First-principles data

crystal & system & functional & remark & result \\
\hline
polar orthorhombic (Pca21) ZrO2 with Ca on 3.12% of the cation sites and compensating vacancies on 1.56% of the O sites & (111) film at +3% biaxial strain, one quasi-random Zr31CaO63 cell & r2SCAN+rVV10 & - & mass per unit volume 5.729 g/cm3; effective polar phonon frequency ω$_{eff}$ 256 cm^-1 \\
Ti-doped tetragonal ZrO$_{2}$ (P42/nmc) with 6.25% of the cation sites substituted & coherent with the (111) plane of the polar phase at +2% biaxial strain, in its own most stable orientation, one SQS supercell (Zr$_{30}$Ti$_{2}$O$_{64}$) & r2SCAN+rVV10 & the tetragonal cell is distorted, and is tetragonal only on average & mass per unit volume 5.884 g/cm3; effective polar phonon frequency ω$_{eff}$ 204 cm^-1 \\
monoclinic (P21/c) ZrO2 with Dy on 6.25% of the cation sites and compensating vacancies on 1.56% of the O sites & stress-free, one quasi-random Zr30Dy2O63 cell & r2SCAN+rVV10 & - & mass per unit volume 5.941 g/cm3; effective polar phonon frequency ω$_{eff}$ 345 cm^-1 \\
solid Ti(C13H21)Cl3 (C13H21 has SMILES CCCC[c-]1c(C)c(C)c(C)c1C) & molecular crystal of Pbca symmetry, primitive cell containing 8 formula units & rev-vdW-DF2 & - & dens. 1.447 g/cm3; length of the shortest crystallographic axis 13.062 Å; second-longest unit-cell edge 15.049 Å; maximum cell length 15.484 Å \\
Ca-doped monoclinic HfO$_{2}$ (P21/c) with Ca on 3.12% of cation sites and charge-compensating vacancies on 1.56% of O sites & coherent with the (111) plane of the polar phase at +3% biaxial strain, in its own most stable orientation, one SQS supercell (Hf$_{31}$CaO$_{63}$) & r2SCAN+rVV10 & - & mass per unit volume 10.111 g/cm3; effective polar phonon frequency ω$_{eff}$ 333 cm^-1 \\
polar orthorhombic (Pca21) HfO2 with Sr on 6.25% of the cation sites and compensating vacancies on 3.12% of the O sites & stress-free, one quasi-random Hf30Sr2O62 cell & r2SCAN+rVV10 & - & mass per unit volume 10.067 g/cm3; effective polar phonon frequency ω$_{eff}$ 300 cm^-1 \\
Ce-doped tetragonal ZrO$_{2}$ (P42/nmc) with 18.8% of the cation sites substituted & cell and ions relaxed to zero stress, single Zr$_{26}$Ce$_{6}$O$_{64}$ SQS cell & r2SCAN+rVV10 & - & mass per unit volume 6.319 g/cm3; effective polar phonon frequency ω$_{eff}$ 217 cm^-1 \\
wurtzite-type GaN with lanthanum substituted on 8.33% of the cation sites & (0001) growth plane, -3% biaxial strain, disorder represented by a single quasi-random Ga$_{44}$La$_{4}$N$_{48}$ supercell & r2SCAN+rVV10 & - & mass per unit volume 6.461 g/cm3; effective polar-mode frequency perpendicular to the c-axis 529 cm^-1; effective polar optical phonon frequency parallel to the c axis 505 cm^-1 \\